CrSBr (P-3m1, trigonal) by r²SCAN+rVV10 → crystallographic density Dx 4.27 g/cm^3, cohesive energy Ec 3.79 eV/atom; vs experiment: CrSBr (Pmmn): density = 4.099 g/cm³ (single crystal, 294 K, X-ray density, single-crystal X-ray diffraction)
Y4AgGa3 (Imm2, orthorhombic) by r2SCAN → crystallographic density Dx 5.78 g/cm^3, ΔE vs. competing phases 27 meV per atom, cohesive energy Ec 4.11 eV/atom, electronic DOS g(EF) 0.53 per eV per atom